Crystal & Symmetry & System & Method & Remark & Result \\
\hline
baddeleyite (zirconium(IV) oxide) & - & platinum interstitial (Pt$_{i}$) & r²SCAN with HSE06 band edges & a lower state may be missing; an unsure finite-size correction; such peaks were too low in GaN & emission peak if radiative (electron capture at charge +3) 3.70 eV \\
zinc-blende ZnSe & - & arsenic dopant on a zinc site (As$_{Zn}$) & r²SCAN with HSE06 band edges & such peaks were too low in GaN & emission peak if radiative (hole capture at charge 0) 0.89 eV \\
HfZrO4 & Cmmm & N on O's site, on the 4g site with 1 Hf + 2 Zr neighbours at a mean 2.10 Å & r²SCAN with HSE06 band edges & such peaks were too low in GaN; this method missed its lab check on levels & emission peak if radiative (electron capture at charge 0) 2.36 eV \\
GaAl$_{7}$N$_{8}$ & No. 8 & chlorine interstitial (Cl$_{i}$), chemically ordered alloy & r²SCAN with HSE06 band edges & a lower state may be missing; such peaks were too low in GaN & emission peak if radiative (hole capture at charge -1) 1.14 eV \\
zinc-blende aluminium antimonide & - & ruthenium interstitial (Ru$_{i}$) & r²SCAN+rVV10 with HSE06 band edges & a lower state may be missing; such peaks were too low in GaN & emission peak if radiative (electron capture at charge +1) 1.18 eV \\
B-diniobium pentoxide & - & aluminum dopant on a niobium site (Al$_{Nb}$) & r²SCAN with HSE06 band edges & a charge may not be stable; such peaks were too low in GaN & emission peak if radiative (electron capture at charge -1) 1.79 eV \\
carbon (C) & No. 227 & gold interstitial (Au$_{i}$) & r²SCAN with HSE06 band edges & a lower state may be missing; not converged with the cell's size; the guest may have taken a host atom's site; such peaks were too low in GaN & emission peak if radiative (hole capture at charge -1) 3.18 eV \\
trigonal yttrium oxide fluoride & - & phosphorus dopant on an oxygen site (P$_{O}$) & r²SCAN with HSE06 band edges & such peaks were too low in GaN; this method missed its lab check on levels & emission peak if radiative (electron capture at charge 0) 2.38 eV \\
A-lanthanum sesquioxide & - & gold interstitial (Au$_{i}$) & r²SCAN with HSE06 band edges & a lower state may be missing; such peaks were too low in GaN & emission peak if radiative (electron capture at charge +3) 2.25 eV \\
3C-SiC & F-43m & Hf on C's site & r²SCAN with HSE06 band edges & a charge may not be stable; such peaks were too low in GaN & emission peak if radiative (hole capture at charge +1) 1.21 eV \\
Cu2O & Pn-3m & Pd on Cu's site & r²SCAN with HSE06 band edges & such peaks were too low in GaN & emission peak if radiative (electron capture at charge +1) 1.27 eV \\
cubic boron monoarsenide & No. 216 & titanium interstitial (Ti$_{i}$) & r²SCAN with HSE06 band edges & a lower state may be missing; a charge may not be stable; such peaks were too low in GaN & emission peak if radiative (electron capture at charge +2) 1.46 eV \\
ferroelectric orthorhombic hafnium(IV) oxide & - & aluminum dopant on a hafnium site (Al$_{Hf}$) & r²SCAN with HSE06 band edges & such peaks were too low in GaN; this method missed its lab check on levels & emission peak if radiative (electron capture at charge 0) 3.78 eV \\
MgO & Fm-3m & C on O's site & r²SCAN with HSE06 band edges & such peaks were too low in GaN & emission peak if radiative (hole capture at charge -1) 2.73 eV \\
CaF2 & Fm-3m & interstitial Cl & r²SCAN with HSE06 band edges & a lower state may be missing; such peaks were too low in GaN & emission peak if radiative (electron capture at charge 0) 4.24 eV \\
trigonal tellurium & No. 152 & carbon interstitial (C$_{i}$) & r²SCAN+rVV10 with HSE06 band edges & an unsure finite-size correction; a lower state may be missing; a charge may not be stable; such peaks were too low in GaN; this method missed its lab check on levels & emission peak if radiative (electron capture at charge +1) 0.23 eV \\
2H-tungsten(IV) selenide & - & fluorine dopant on a selenium site (F$_{Se}$) & r²SCAN+rVV10 with HSE06 band edges & such peaks were too low in GaN; this method missed its lab check on levels & emission peak if radiative (hole capture at charge 0) 0.43 eV \\
α-quartz GeO2 & P3121 & Mg on Ge's site & r²SCAN with HSE06 band edges + a polaron self-interaction correction & such peaks were too low in GaN & emission peak if radiative (electron capture at charge -1) 0.94 eV \\
1T-HfS2 & P-3m1 & C on S's site & r²SCAN+rVV10 with HSE06 band edges & such peaks were too low in GaN & emission peak if radiative (electron capture at charge +1) 0.58 eV \\
β-trisilicon tetranitride & No. 176 & lithium dopant on a silicon site (Li$_{Si}$) & r²SCAN with HSE06 band edges & an unsure finite-size correction; such peaks were too low in GaN & emission peak if radiative (electron capture at charge -2) 2.46 eV \\
cubic ceric oxide & - & nitrogen dopant on an oxygen site (N$_{O}$) & r²SCAN with HSE06 band edges & such peaks were too low in GaN; this method missed its lab check on levels & emission peak if radiative (electron capture at charge 0) 1.59 eV \\
zinc-blende aluminium arsenide & - & ruthenium interstitial (Ru$_{i}$) & r²SCAN with HSE06 band edges & a lower state may be missing; such peaks were too low in GaN & emission peak if radiative (electron capture at charge +1) 0.83 eV \\
ScAl7N8 & Cm & Y on Sc's site, an ordered alloy & r²SCAN with HSE06 band edges + a polaron self-interaction correction & such peaks were too low in GaN & emission peak if radiative (electron capture at charge +1) 3.88 eV \\
ZnInGaO4 & R3m & Ir on Zn's site & r²SCAN with HSE06 band edges & an unsure finite-size correction; such peaks were too low in GaN & emission peak if radiative (electron capture at charge +3) 0.69 eV \\
InAl$_{7}$N$_{8}$ & No. 8 & cobalt dopant on an indium site (Co$_{In}$), chemically ordered alloy & r²SCAN with HSE06 band edges & such peaks were too low in GaN; this method missed its lab check on levels & emission peak if radiative (hole capture at charge -1) 1.94 eV \\
CuAu-ordered GaAlAs2 & P-4m2 & interstitial P, an ordered alloy & r²SCAN with HSE06 band edges & a lower state may be missing; a charge may not be stable; such peaks were too low in GaN & emission peak if radiative (electron capture at charge 0) 0.82 eV \\
B-ditantalum pentoxide & No. 15 & chromium interstitial (Cr$_{i}$) & r²SCAN with HSE06 band edges & a lower state may be missing; an unsure finite-size correction; such peaks were too low in GaN & emission peak if radiative (electron capture at charge +4) 2.16 eV \\
alpha-germanium(II) telluride & No. 160 & manganese interstitial (Mn$_{i}$) & r²SCAN+rVV10 with HSE06 band edges & a lower state may be missing; such peaks were too low in GaN; this method missed its lab check on levels & emission peak if radiative (electron capture at charge +2) 0.24 eV \\
zinc-blende GaAs & F-43m & Ni on Ga's site & r²SCAN with HSE06 band edges & such peaks were too low in GaN; this method missed its lab check on levels & emission peak if radiative (electron capture at charge 0) 0.72 eV \\
cubic perovskite strontium titanium trioxide & - & arsenic dopant on an oxygen site (As$_{O}$) & r²SCAN with HSE06 band edges & such peaks were too low in GaN; this method missed its lab check on levels & emission peak if radiative (hole capture at charge -1) 1.72 eV \\
h-boron nitride & No. 194 & molybdenum interstitial (Mo$_{i}$) & r²SCAN+rVV10 with HSE06 band edges & a lower state may be missing; such peaks were too low in GaN & emission peak if radiative (electron capture at charge +1) 2.52 eV \\
GeSi$_{3}$ & No. 115 & niobium dopant on a silicon site (Nb$_{Si}$), ordered alloy, Wyckoff position 2g with 2 Si and 2 Ge neighbors at an average distance of 2.38 Å & r²SCAN with HSE06 band edges & a charge may not be stable; such peaks were too low in GaN; this method missed its lab check on levels & emission peak if radiative (electron capture at charge +1) 0.33 eV \\